Computed values

LaRhPt (Imma, no. 74)
functional: PBEsol
mean atomic volume: 18.7 Å^3/atom